Calculated properties

Crystal & Symmetry & System & Method & Strain component in the direction normal to (11$\bar{2}$0) [%] \\
\hline
rhombohedral As$_2$Ga$_3$InSb$_2$ & #160 & (11$\bar{2}$0) in-plane biaxial strain of +3% & r2SCAN meta-GGA & -1.716 \\